Computed values

compound  symmetry  case  theory  remark  net p spin on the atom (in its PAW sphere) [electrons]
tetragonal GeO2  -  defect pair of aluminum substituting for germanium and aluminum substituting for germanium, charge -1, spin 1/2, about Cs symmetry, nucleus: O with 3 Ge at 1.89 to 1.90 Å, 2.66 Å from the atom with the most spin, mean of 2 alike  HSE  -  0.019
wurtzite ZnO  -  defect pair of sodium substituting for zinc and nitrogen substituting for oxygen, charge +2, spin 1, about C1 symmetry, nucleus: O with 4 Zn at 1.92 to 1.98 Å, 2.96 Å from the atom with the most spin  HSE  -  0.014
wurtzite GaN  -  defect pair of sulfur substituting for nitrogen and lithium substituting for gallium, charge +1, spin 1, about Cs symmetry, nucleus: N with 4 Ga at 1.94 to 1.96 Å, 3.0 Å from the atom with the most spin, mean of 2 alike  HSE  -  0.032
wurtzite AlN  -  defect pair of calcium substituting for aluminum and calcium substituting for aluminum, charge -1, spin 1/2, about Cs symmetry, nucleus: N with 2 Al at 1.84 Å and 2 Ca at 2.21 to 2.27 Å, with the most spin  HSE  -  0.502
ZrSiO4  I41/amd  La on Zr's site next to Y on Zr's site, charge 0, spin 1, about C1 symmetry, nucleus: O with 1 Si at 1.65 Å and 2 Zr at 2.12 to 2.89 Å, with the most spin  HSE  the defect's images may have set the spin's place  0.495
ordered Hf0.5Zr0.5O2  No. 7  platinum substituting for hafnium, polar orthorhombic phase, Hf and Zr in alternate (001) planes, charge -1, spin 1/2, about C1 symmetry, nucleus: O with 1 Pt at 2.07 Å, 2 Zr at 2.18 to 2.27 Å and 1 Hf at 2.26 Å, 2.07 Å from the atom with the most spin  HSE  -  0.008
anatase TiO2  No. 141  scandium substituting for titanium, charge 0, spin 1/2, about C2v symmetry, nucleus: O with 3 Ti at 1.92 to 2.00 Å, 2.69 Å from the atom with the most spin, mean of 4 alike  HSE  a lower, rearranged state exists  0.034
monoclinic ZrO2  -  defect pair of nitrogen substituting for oxygen and gallium substituting for zirconium, charge +3, spin 1/2, on the O site with 3 Zr at a mean 2.09 Å, about C1 symmetry, nucleus: N with 2 O at 1.29 to 1.35 Å, 1 Ga at 1.94 Å and 1 Zr at 2.79 Å, part of the defect and with the most spin  HSE  -  0.377